First-principles data

Li6MgU2O7N2 in C2/m; hybrid DFT (HSE06); calculated band gap 2.98 eV
scandium aluminum nitride (ScAlN2) in Pna21; DFT (r2SCAN); electronic permittivity 5.36; lowest optical vibration at Γ 164 cm⁻¹; highest vibration at Γ, with the longitudinal shift 845 cm⁻¹